Crystal & Case & Functional & Remark & Conduction band minimum below the vacuum level [eV] \\
\hline
GeSb$_{2}$SeTe$_{3}$ & nanosheet & DFT-PBEsol & doubtful & 4.32 \\